DFT results

r2SCAN+rVV10 gives the reaction GeCl2(g) → GeCl2* (addition to dangling bonds; the Ge atom bridges the two sites) at two neighbouring rebonded atoms at a step's foot (bare Si and bare Si) on otherwise H-covered Si(001)-2×1 with rebonded SB steps (4.73 nm² cell) (remark: other bonds change too) a ZPE(product) − ZPE(separated reactants) of 0.03 eV.